r²SCAN+rVV10 gives CH4N3Rb (space group Pnma) a B/G ratio of 2.08, a longitudinal elastic wave velocity (vl) of 4.16 km s⁻¹, a shear-wave speed cs of 2.25 km s⁻¹, a vm of 2.51 km s⁻¹, a Debye temperature θD of 349 K and an amorphous limit of the lattice thermal conductivity of 1.0 W m⁻¹ K⁻¹. DFT (r2SCAN) predicts that Hf2BaF10 (space group C2/c) has a B/G ratio of 2.38, a longitudinal elastic wave velocity (vl) of 3.35 km s⁻¹, a shear-wave speed cs of 1.74 km s⁻¹, a vm of 1.95 km s⁻¹, a Debye temperature θD of 234 K and an amorphous limit of the lattice thermal conductivity of 0.62 W m⁻¹ K⁻¹. DFT (r2SCAN) gives ZnPt2PdMg2Sc2 (space group P-4m2) (remark: metallic, and in good metals electrons carry most of the heat) a B/G ratio of 2.89, a longitudinal elastic wave velocity (vl) of 4.41 km s⁻¹, a shear-wave speed cs of 2.15 km s⁻¹, a vm of 2.41 km s⁻¹, a Debye temperature θD of 280 K and an amorphous limit of the lattice thermal conductivity of 0.74 W m⁻¹ K⁻¹. DFT (r2SCAN) gives FeZn4Cu10Ge5S20 (space group C2) a B/G ratio of 2.28, a longitudinal elastic wave velocity (vl) of 5.48 km s⁻¹, a shear-wave speed cs of 2.89 km s⁻¹, a vm of 3.23 km s⁻¹, a Debye temperature θD of 363 K and an amorphous limit of the lattice thermal conductivity of 0.90 W m⁻¹ K⁻¹. DFT (r2SCAN) predicts that CaLaCu (space group Cmcm) (remark: metallic, and in good metals electrons carry most of the heat) has a B/G ratio of 2.63, a longitudinal elastic wave velocity (vl) of 3.05 km s⁻¹, a shear-wave speed cs of 1.53 km s⁻¹, a vm of 1.72 km s⁻¹, a Debye temperature θD of 163 K and an amorphous limit of the lattice thermal conductivity of 0.34 W m⁻¹ K⁻¹. DFT (r2SCAN) gives Al2Au2AgCu2 (space group C2/m) (remark: metallic, and in good metals electrons carry most of the heat) a B/G ratio of 3.62, a longitudinal elastic wave velocity (vl) of 4.04 km s⁻¹, a shear-wave speed cs of 1.82 km s⁻¹, a vm of 2.05 km s⁻¹, a Debye temperature θD of 248 K and an amorphous limit of the lattice thermal conductivity of 0.71 W m⁻¹ K⁻¹. DFT (r2SCAN) predicts that ordered Hf0.5Zr4.5Zn (space group P4/mmm) (remark: metallic, and in good metals electrons carry most of the heat) has a B/G ratio of 2.17, a longitudinal elastic wave velocity (vl) of 4.60 km s⁻¹, a shear-wave speed cs of 2.45 km s⁻¹, a vm of 2.74 km s⁻¹, a Debye temperature θD of 294 K and an amorphous limit of the lattice thermal conductivity of 0.69 W m⁻¹ K⁻¹. DFT (r2SCAN) gives Pt2NbAl (space group P63/mmc) (remark: metallic, and in good metals electrons carry most of the heat) a B/G ratio of 2.94, a longitudinal elastic wave velocity (vl) of 4.97 km s⁻¹, a shear-wave speed cs of 2.40 km s⁻¹, a vm of 2.70 km s⁻¹, a Debye temperature θD of 317 K and an amorphous limit of the lattice thermal conductivity of 0.85 W m⁻¹ K⁻¹.